First-principles data

theta-alumina, aluminum vacancy defect (Vac_{Al}), Al sublattice position coordinated by 4 O atoms, mean separation 1.77 Å, total spin magnetization 3 μB (charge state +2), 2 μB (charge state +1) by DD-r2SCAN (remark: the same atoms are lower as another defect; the spin is unsure; such values missed their lab check) → classical (Franck-Condon) emission energy for radiative electron capture at charge +2 5.68 eV, E_opt (vertical), hole photoionization to the valence band from charge +2 2.97 eV
monoclinic gallium oxide, hafnium–vacancy defect pair (Hf_{Ga}–Vac_{Ga}), at Ga sites with 4 O neighbors (average 1.84 Å) and 4 O neighbors (average 1.84 Å), spin moment 1 μB in the -1 charge state and 0 μB in the -2 charge state, with the -1 charge state in a metastable structure by DD-r2SCAN (remark: it has rearranged away from the named sites; one charge is never the lowest (negative U); such values missed their lab check) → classical (Franck-Condon) emission energy for radiative electron capture at charge -1 1.79 eV, vertical defect-to-conduction-band transition energy, initial charge -2 4.61 eV